DFT results

HSE06 gives a CeYbSe3(100) slab [Cmcm] (8.0 Å thick film) an electron affinity of 4.7 eV.
PBEsol predicts that Ga_{Zn} in ZnFeO3 [R-3] (substituted fraction x = 1/8) has a density of states within about 0.4 eV of the Fermi level of 0.522 states/eV per atom.
HSE06 gives a Cd3PbS4(010) slab [Cm] (6.3 Å thick film) an electron affinity of 3.1 eV.
PBEsol gives the (10-10) surface of Mg3Y3Pd2Au [P-62m] (19.3 Å film) a work function of 3.2 eV.
r2SCAN predicts that neutral Sn_{Ge} in Si4GeSn3 [R3] (32-atom host supercell) has a density of states within about 0.4 eV of the Fermi level of 0.240 states/eV per atom.
HSE06 predicts that K2CdPbO4 [P2/m] (remark: doubtful) has a calculated widest gap near the Fermi level of 2.142 eV.
r2SCAN predicts that Sn substituting for Bi in Y4Bi3 [I-43d] (1 in 12) has a lattice constant a of 9.371 Å, a mean distance from the doped site to its 8 nearest neighbours of 3.196 Å and a change in volume per atom of -0.181 %.
OFR2 predicts that a TlNaO2(101) slab [I4_1/amd] (4.3 Å thick film) has an electron affinity of 3.0 eV.